r2SCAN50 predicts that La6O6SeS2 in P-31m (on the lattice of Yb6O6SeS2) has a calculated band gap of 6.61 eV.

WC gives HgPb₂Sr₄ in R3̄m (remark: doubtful: the gap is so narrow that the bands may be crossed or inverted) a calculated band gap of 0.13 eV.